transition-state theory on r2SCAN+rVV10 (no better than guessing on published processes) run on bare Cu(111) vs. a-HfO2 (6.7 OH/nm²), initial uptake of tetrakis(tert-butoxo)hafnium after the inhibitor acetylacetone (enol) (100 Pa; a full layer wherever it stays), at 10 Pa precursor (remark: this method missed its lab check on sticking probabilities; first steps on ideal surfaces, not a film's selectivity; one patch of a glass that a learned potential made; the limits are for a further step that takes 1 s or no time; this approach missed its lab check on selectivity; uptake on Cu(111) may be too high; uptake on HfO2 may be too low) finished: lower limit of log_10[R_uptake(Cu(111))/R_uptake(HfO2)] at 150 °C = 25.3, lower limit of log_10[R_uptake(Cu(111))/R_uptake(HfO2)] at 250 °C = 21.0, lower limit of log_10[R_uptake(Cu(111))/R_uptake(HfO2)] at 350 °C = 18.1, upper limit of log10 of the uptake rate on Cu(111) over that on HfO2 at 150 °C = 33.2, upper limit of log10 of the uptake rate on Cu(111) over that on HfO2 at 250 °C = 27.4, upper limit of log10 of the uptake rate on Cu(111) over that on HfO2 at 350 °C = 23.4